Computed values

KZnP (P63/mmc) by DFT-PBEsol → minimum optical phonon frequency ω_min at the Γ point (imaginary modes negative) 58.04 cm-1
Ba2Br6KNa (#146), -1.5% (0001) biaxial strain by DFT-r2SCAN → minimum optical phonon frequency ω_min at the Γ point (imaginary modes negative) 38.30 cm-1, direction-averaged optical dielectric constant 2.677, static refractive index n(0) averaged over directions 1.636, optical birefringence (extraordinary minus ordinary) -0.004
BaRuAs (P4/nmm) by AM05 (remark: doubtful: it relaxed to a cell whose proportions differ from the given one's by over 8%) → minimum optical phonon frequency ω_min at the Γ point (imaginary modes negative) 76.20 cm-1
NiAs-type CuSn, (10-10) plane strained biaxially by +2.4%, remaining dimensions unchanged by DFT-PBEsol → minimum optical phonon frequency ω_min at the Γ point (imaginary modes negative) 102.5 cm-1
Br4Cs4FrH (#87), -1.5% [100] uniaxial strain by PET-MAD-S 1.6 (machine-learned potential) → minimum optical phonon frequency ω_min at the Γ point (imaginary modes negative) -37.85 cm-1
cadmium metaborate (#66), -0.8% [100] uniaxial strain by DFT-r2SCAN → minimum optical phonon frequency ω_min at the Γ point (imaginary modes negative) 47.44 cm-1, direction-averaged optical dielectric constant 3.253, static refractive index n(0) averaged over directions 1.804
Mo2NiGa (F-43m) by DFT-PBEsol → minimum optical phonon frequency ω_min at the Γ point (imaginary modes negative) 142.4 cm-1
orthorhombic potassium cyanide (#59), under +2.25% shear between [001] and [100] by r2SCAN+D3(BJ) → minimum optical phonon frequency ω_min at the Γ point (imaginary modes negative) 54.42 cm-1, direction-averaged optical dielectric constant 2.048, static refractive index n(0) averaged over directions 1.431; vs observed: unstrained KCN (Fm-3m): refractive index 1.41 (single crystal, at 589 nm, 298 K)
Al3Ti2W (#164) by PET-OMAD-S (machine-learned potential) → minimum optical phonon frequency ω_min at the Γ point (imaginary modes negative) 136.8 cm-1
ordered Cd0.5Hg0.5S (#160) by PET-MAD-S 1.6 (machine-learned potential) → minimum optical phonon frequency ω_min at the Γ point (imaginary modes negative) 18.72 cm-1
AgLaO (#129) by HISS → minimum optical phonon frequency ω_min at the Γ point (imaginary modes negative) 43.40 cm-1
ZrAlC2 (P4/mmm) by DFT (LDA) → minimum optical phonon frequency ω_min at the Γ point (imaginary modes negative) 77.90 cm-1
Pb3SSnTe3 (#160), -2% [0001] uniaxial strain by DFT-r2SCAN → minimum optical phonon frequency ω_min at the Γ point (imaginary modes negative) -29.01 cm-1
AsLiSn (#166) by rVV10 → minimum optical phonon frequency ω_min at the Γ point (imaginary modes negative) 50.74 cm-1
F4InLa (#15) by DFT-HSE06 → minimum optical phonon frequency ω_min at the Γ point (imaginary modes negative) 15.05 cm-1
InLa2Sr (#123) by HISS+SOC → minimum optical phonon frequency ω_min at the Γ point (imaginary modes negative) 41.04 cm-1